DFT results

NaNbS<sub>2</sub> [P-6m2, #187] / PBEsol / calculated bandgap: 0.47 eV